{"compound": "near-interface V_Si for HfO2/SiO2 on Si0.5Ge0.5(001) with the in-plane lattice constant of Si", "system": "7.4 Å deep in Si0.5Ge0.5, measured from interface 1 (upper (001) face of Si0.5Ge0.5 against SiO2), 4 Si neighbours", "method": "DFT-HSE06", "remark": "one site in one model; one charge is only metastable; the defect moves or rebonds away from this site; a nearby site is lower; a lower state of another sort isn't counted; its rebonding leaves an atom further out short of a bond; not converged with the cell's size; this method missed its lab check", "defect transition level (+1/0) above EV of Si0.5Ge0.5 [eV]": 1.03, "(+1/0) charge transition level below the CBM of Si0.5Ge0.5 [eV]": -0.30, "Et − Ev (+1/0), a-SiO2 [eV]": 5.55, "CTL (+1/0) depth below the a-SiO2 CBM [eV]": 1.93, "Et − Ev (+1/0), a-HfO2 [eV]": 4.76, "CTL (+1/0) depth below the a-HfO2 CBM [eV]": 0.79}
{"compound": "missing germanium atom near the interface of pseudomorphic Si0.5Ge0.5 on Si(001)", "system": "2.1 Å from interface 1 on the Si0.5Ge0.5 side, site with 4 Si neighbors", "method": "DFT-r2SCAN", "remark": "one site in one model; a nearby site is lower; a lower state of another sort isn't counted; not converged with the cell's size; the same calculation in HSE06 missed its lab check", "defect transition level (-1/-2) above EV of Si0.5Ge0.5 [eV]": 0.14}